formula; system; functional; remark; result
initially bare Si(111)-(2×2) adatom–rest-atom surface after adsorption of 7.8 HF per nm²; 1.53 nm² cell; r2SCAN+rVV10; a rebuilt layer, which a real surface needn't reach; "average Bader charge, before surface modification, on surface Si atoms that receive 1 added H 0.01 e; post-modification mean Bader charge of surface Si bound to 1 added H 0.70 e; mean interatomic distance, prior to modification, along the Si–Si back bonds that stay intact, for surface Si binding 1 added H 2.376 Å; mean Si–Si back-bond length after modification, intact back bonds of surface Si bonded to 1 added H 2.342 Å"
F-substituted anatase TiO₂(001), with 3.1 O/nm² of the initially bare surface replaced by 2 F per O; 1.28 nm² cell; r2SCAN+rVV10; the starting surface has a lower form; "average Bader charge, before surface modification, on surface Ti atoms that receive 1 added F 2.29 e; post-modification mean Bader charge of surface Ti bound to 1 added F 2.34 e; average initial length of the Ti–O back bonds left unbroken by the modification, for surface Ti atoms that bond to 1 added F 1.930 Å; mean Ti–O back-bond length after modification, intact back bonds of surface Ti bonded to 1 added F 1.917 Å"
I-covered Ru(101̄0) at a coverage of 4.4 I atoms/nm², starting from the clean surface; 0.92 nm² cell; r2SCAN+rVV10; r2SCAN+rVV10's magnetism here may be an artefact; "average Bader charge, before surface modification, on surface Ru atoms that receive 1 added I -0.04 e; post-modification mean Bader charge of surface Ru bound to 1 added I 0.02 e; mean interatomic distance, prior to modification, along the Ru–Ru back bonds that stay intact, for surface Ru binding 1 added I 2.627 Å; mean Ru–Ru back-bond length after modification, intact back bonds of surface Ru bonded to 1 added I 2.641 Å"
Cl-covered Ta(110) at a coverage of 6.5 Cl atoms/nm², starting from the clean surface; 0.92 nm² cell; r2SCAN+rVV10; -; "average Bader charge, before surface modification, on surface Ta atoms that receive 2 added Cl -0.12 e; post-modification mean Bader charge of surface Ta bound to 2 added Cl 0.30 e; mean interatomic distance, prior to modification, along the Ta–Ta back bonds that stay intact, for surface Ta binding 2 added Cl 2.825 Å; mean Ta–Ta back-bond length after modification, intact back bonds of surface Ta bonded to 2 added Cl 2.858 Å"
β-Si3N4(0001) with 6.0 OH and 6.0 NH per nm², after adsorbing 2.7 HF per nm²; 1.50 nm² cell; r2SCAN+rVV10; "a rebuilt layer, which a real surface needn't reach; the starting surface has a lower form"; "average Bader charge, before surface modification, on surface N atoms that receive 1 added H -2.40 e; post-modification mean Bader charge of surface N bound to 1 added H -1.98 e; average initial length of the N–Si back bonds left unbroken by the modification, for surface N atoms that bond to 1 added H 1.716 Å; mean N–Si back-bond length after modification, intact back bonds of surface N bonded to 1 added H 1.718 Å"
fluorinated MgO(111) surface, 13.1 bridge-bonded F per nm², carrying 6.6 adsorbed HF per nm²; 0.92 nm² cell; r2SCAN+rVV10; a rebuilt layer, which a real surface needn't reach; "mean Bader charge on the unmodified surface, lifted Mg bonded to 2 added F 1.76 e; ⟨q_Bader⟩ after modification, lifted surface Mg bonded to 2 added F 1.79 e; mean length of the intact back bonds to F, O before the modification (lifted surface Mg bonded to 2 F of the added atoms) 1.983 Å; mean length of the intact back bonds to F, O after the modification (lifted surface Mg bonded to 2 F of the added atoms) 2.045 Å"
AlN(101̄0) with NH₂ singly capping each uppermost Al and H singly capping each uppermost N, 6.5 NH₂ per nm² of which are substituted by Br; 0.93 nm² cell; r2SCAN+rVV10; -; "average Bader charge, before surface modification, on surface Al atoms that receive 1 added Br 2.51 e; post-modification mean Bader charge of surface Al bound to 1 added Br 2.47 e; average initial length of the Al–N back bonds left unbroken by the modification, for surface Al atoms that bond to 1 added Br 1.898 Å; mean Al–N back-bond length after modification, intact back bonds of surface Al bonded to 1 added Br 1.892 Å"
TiO₂-terminated (001) surface of tetragonal SrTiO₃, bare before adsorbing 5.0 HCl per nm²; 1.21 nm² cell; r2SCAN+rVV10; a rebuilt layer, which a real surface needn't reach; "average Bader charge, before surface modification, on surface Ti atoms that receive 1 added Cl 2.29 e; post-modification mean Bader charge of surface Ti bound to 1 added Cl 2.29 e; average initial length of the Ti–O back bonds left unbroken by the modification, for surface Ti atoms that bond to 1 added Cl 1.923 Å; mean Ti–O back-bond length after modification, intact back bonds of surface Ti bonded to 1 added Cl 1.944 Å"
F-covered Rh(111) at a coverage of 16.1 F atoms/nm², starting from the clean surface; 0.75 nm² cell; r2SCAN+rVV10; "a rebuilt layer, which a real surface needn't reach; r2SCAN+rVV10's magnetism here may be an artefact"; "average Bader charge, before surface modification, on surface Rh atoms that receive 1 added F -0.05 e; post-modification mean Bader charge of surface Rh bound to 1 added F 0.31 e; mean interatomic distance, prior to modification, along the Rh–Rh back bonds that stay intact, for surface Rh binding 1 added F 2.667 Å; mean Rh–Rh back-bond length after modification, intact back bonds of surface Rh bonded to 1 added F 2.657 Å"
initially bare Nb(110), after adsorbing 13.0 F per nm²; 0.92 nm² cell; r2SCAN+rVV10; -; "average Bader charge, before surface modification, on surface Nb atoms that receive 3 added F -0.10 e; post-modification mean Bader charge of surface Nb bound to 3 added F 0.65 e; mean interatomic distance, prior to modification, along the Nb–Nb back bonds that stay intact, for surface Nb binding 3 added F 2.827 Å; mean Nb–Nb back-bond length after modification, intact back bonds of surface Nb bonded to 3 added F 2.852 Å"
a rearranged form of bare C54-TiSi2(001), after adsorbing 15.3 O per nm²; 1.57 nm² cell; r2SCAN+rVV10; a rebuilt layer, which a real surface needn't reach; "mean Bader charge on the unmodified surface, lifted Ti bonded to 3 added O 1.26 e; ⟨q_Bader⟩ after modification, lifted surface Ti bonded to 3 added O 2.02 e; mean interatomic distance r(Ti–Si) in the unmodified structure for back bonds that remain intact when surface Ti binds 3 added O and is lifted 2.698 Å; mean interatomic distance r(Ti–Si) in the modified structure for intact back bonds of outward-displaced surface Ti coordinated by 3 added O 2.738 Å"
initially bare Au(111), after adsorbing 27.5 O per nm²; 0.87 nm² cell; r2SCAN+rVV10; a rebuilt layer, which a real surface needn't reach; "mean Bader charge on the unmodified surface, lifted Au bonded to 4 added O 0.00 e; ⟨q_Bader⟩ after modification, lifted surface Au bonded to 4 added O 1.08 e; mean interatomic distance r(Au–Au) in the intact back bonds before the surface is modified, for a lifted surface Au that goes on to bind 4 added O 2.904 Å; average length of the intact Au–Au back bonds after surface modification, for a lifted surface Au bonded to 4 added O 3.188 Å"
H-passivated Ge(110), one H per top Ge, with 0.7 nm⁻² O added by adsorption; 1.36 nm² cell; r2SCAN+rVV10; -; "average Bader charge, before surface modification, on surface Ge atoms that receive 1 added O 0.31 e; post-modification mean Bader charge of surface Ge bound to 1 added O 0.65 e; mean interatomic distance, prior to modification, along the Ge–Ge back bonds that stay intact, for surface Ge binding 1 added O 2.433 Å; mean Ge–Ge back-bond length after modification, intact back bonds of surface Ge bonded to 1 added O 2.439 Å"
La₂O₃ (0001) facet (hexagonal phase, hydroxylated with OH, rearranged) after an areal HCl uptake of 6.7 nm⁻²; 1.20 nm² cell; r2SCAN+rVV10; a rebuilt layer, which a real surface needn't reach; "mean Bader charge on the unmodified surface, lifted La bonded to 3 added Cl 2.15 e; ⟨q_Bader⟩ after modification, lifted surface La bonded to 3 added Cl 2.19 e; mean interatomic distance r(La–O) in the unmodified structure for back bonds that remain intact when surface La binds 3 added Cl and is lifted 2.523 Å; mean interatomic distance r(La–O) in the modified structure for intact back bonds of outward-displaced surface La coordinated by 3 added Cl 2.500 Å"